With RPBE//PBE0-D3(BJ), we obtain for the gas-phase reaction cyclo[C(CH3)(SiI3)CHCHCHCH] → cyclo[C(CH2)CHCHCHCH] + SiHI3 (remark: the same calculation in ωB97M-V missed its lab check on main-group barriers) an activation enthalpy at 298 K (one step) of 274.9 kJ/mol.
With r2SCAN, we obtain for a W-for-Cu substitution (WCu) in AlCu (C2/m, no. 12) (Cu(4i) site with dNN = 2.38 Å (to Al), cell angle β = 125°) (remark: not checked against measurements) a formation energy relative to that of W's most stable site (extreme Cu-rich limit, where a native defect costs no energy) of 0.28 eV, a formation energy relative to that of W's most stable site (extreme Al-rich limit, where a native defect costs no energy) of 0.28 eV and a formation energy relative to that of W's most stable site (chemical potentials midway between their two extremes) of 0.28 eV.
Calculations on Co impurity at the Σ5 (210)[001] symmetric tilt grain boundary in face-centered cubic Rh (solute coverage of one atom per 0.81 nm²) with PBEsol (remark: the same calculation in r2SCAN missed its lab check) yield a segregation energy from a substitutional site in bulk Rh (negative if bound) (most stable site) of -0.27 eV.
Calculations on wurtzite-phase Ga0.75Sc0.25N in which 4.17% vacancies on the cation sublattice are compensated by 4.17% vacancies on the nitrogen sublattice (stress-free, Ga34Sc12N46 SQS supercell, one configuration, monodomain) with HSE06 (remark: the same calculation in r2SCAN+rVV10 missed its lab check) yield a piezoelectric constant d33 of 5.7 pm/V, a piezoelectric constant d31 of -3.7 pm/V, a piezoelectric constant d15 of -7.0 pm/V and a piezoelectric constant d33,f of a clamped film (along c) of 3.20 pm/V.
With transition-state theory on r²SCAN+rVV10, we obtain for the reaction MoCl5 → MoCl4* + Cl* at a full inhibitor layer of CF3C2H4SH (bound by CF3C2H4SH + OH* → C3H4SF3* + H2O; 2.7 per nm²), less one molecule per cell, on a-Al2O3 slab with 7.2 surface OH per nm² (in-plane cell area 1.11 nm², pressure of the gas 10 Pa) (remark: not checked against measurements; from a constrained structure, not a true saddle; one patch of a glass that a learned potential made; the slab has a lower form; with estimated vibrations) a log10 of the prefactor of the reaction from the adsorbed state in s⁻¹ (400 °C) of 13.2 and a log10 of the rate constant of the reaction from the adsorbed state in s⁻¹ (400 °C) of 2.7.
With RPBE//rev-vdW-DF2, we obtain for the reaction MoH2Cp2* → MoH2(cyclo[CCHCHCHCH])(Cp)* + H* on Mo/N-terminated β-Mo2N(001) (remark: this method puts whole depositions too far uphill) a reaction energy (each species adsorbed separately) of -0.18 eV.
Calculations on SiH4 adsorbed on Ir(111) precovered with 3.1 acac per nm² (1.61 nm² cell, acac: acetylacetonate) with optB88-vdW//rev-vdW-DF2 (remark: the same calculation in rev-vdW-DF2 missed its lab check on clean surfaces; a pose with a barely broken bond is lower; an adsorbed state may be short-lived; it may split as it lands; the layer has a lower arrangement that the search missed; the search may have missed a lower arrangement of the layer) yield an adsorption energy (negative if bound) of -0.29 eV.
With B2GP-PLYP-D3(BJ)//ωB97X-D3(BJ), we obtain for the gas-phase dissociative electron attachment e⁻ + Si(OEt)3 → Si(OEt)2 + OEt⁻ (remark: not checked against measurements) a thermochemical threshold energy at 0 K of 1.25 eV.
Calculations on an O atom (bonded to 2 In, 1 Ga and 1 Zn; 3.15 Å from the defect) at interstitial H (charge -1; as a hydroxyl; nearest metals Zn at 2.2 Å, In at 2.5 Å, In at 2.7 Å, Ga at 3.3 Å and Ga at 3.3 Å) in amorphous phase of In-Ga-Zn-O with 3:1:2 cation stoichiometry with HSE06 on r²SCAN geometries (remark: such values missed their lab check; a learned potential made the glass; the structure isn't a minimum in HSE06; it may ionize in a larger cell; metals trap two of the electrons, and in HSE06 such forms are almost never as stable as charge +1; includes a lasting rearrangement of the glass) yield a quadrupole coupling C_Q of ¹⁷O of -1.90 MHz.
With rev-vdW-DF2, we obtain for an ordered monolayer of the alcohol C12H26O (R-OH → RO* + ½ H2, R = dodecyl) on bare W(110) (4.04 molecules per nm², 2 per cell) (remark: this kind of calculation missed its lab check; such tilts were far too large) a mean tilt of the tails from the surface normal of 45 degrees.
With ωB97M-V//PBE0-D3(BJ), we obtain for the gas-phase reaction Te(OEt)2 → TeH(OEt) + MeCHO (remark: not checked against measurements) a reaction enthalpy at 298 K of 46.9 kJ/mol, a Gibbs energy of reaction at 298 K and 1 bar of -10 kJ/mol, a Gibbs energy of reaction at 500 K and 1 bar of -51 kJ/mol and a Gibbs energy of reaction at 700 K and 1 bar of -91 kJ/mol.
With PBEsol + transition-state theory with r²SCAN vibrations, we obtain for Al3Ta (tantalum trialuminide) (I4/mmm, no. 139) (tetragonal D0_22, Ta excess of 0.2 at.%) (remark: the same calculation in r2SCAN missed its lab check on diffusion in compounds; a lower path may exist) a Arrhenius activation energy at 300 °C of the net-transport (not tracer) diffusivity of whole formula units (in the basal plane) of 2.40 eV, a log10 of the net-transport (not tracer) diffusivity of whole formula units in cm²/s at 100 °C (in the basal plane) of -36.3, a log10 of the net-transport (not tracer) diffusivity of whole formula units in cm²/s at 300 °C (in the basal plane) of -25.0 and a log10 of the net-transport (not tracer) diffusivity of whole formula units in cm²/s at 400 °C (in the basal plane) of -21.9.
With binary-encounter-Bethe (BEB) theory on Hartree-Fock orbitals with an ωB97M-V threshold, we obtain for gaseous Ta(OH)2 (name: dihydroxotantalum) (remark: not checked against measurements; Hartree-Fock's electronic state may differ from DFT's; a ground state's spin is unsure) a total electron-impact ionization cross section at 50 eV of 8.54 Å², a total electron-impact ionization cross section at 70 eV of 8.95 Å², a total electron-impact ionization cross section at 100 eV of 8.74 Å², a total electron-impact ionization cross section at 200 eV of 7.08 Å², a total electron-impact ionization cross section at 500 eV of 4.26 Å² and a total electron-impact ionization cross section at 1000 eV of 2.61 Å².
Calculations on the breakup of the free diatomic anion NiS⁻ into Ni⁻ and a neutral sulfur atom with ωB97M-V//ωB97X-D3(BJ) (remark: not checked against measurements; a ground state's spin is unsure) yield a dissociation energy at 0 K of 4.15 eV.
Calculations on planar-constrained hexagonal h-Al0.75Sc0.25N with 8.33% of the cations replaced by Ga (film constrained in plane to the (0001) net of the wurtzite phase, equibiaxial strain +1%, alloy modeled by one Al32Sc12Ga4N48 SQS) with r2SCAN (remark: not checked against measurements) yield an energy relative to the wurtzite film of 250.2 meV per formula unit.
Calculations on an O atom (bonded to 1 In, 1 Ga and 1 Zn; 3.92 Å from the defect) at interstitial H (charge -1; as H on metal; nearest metals Zn at 1.8 Å, In at 1.8 Å, Ga at 2.6 Å, Zn at 2.9 Å and Zn at 3.0 Å) in amorphous phase of In-Ga-Zn-O with 1:3:2 cation stoichiometry with r2SCAN (remark: such values missed their lab check; a learned potential made the glass; usually not the lowest form at this charge; the sign means little, as η is near 1) yield a quadrupole coupling C_Q of ¹⁷O of 4.21 MHz and a field-gradient asymmetry η of 1.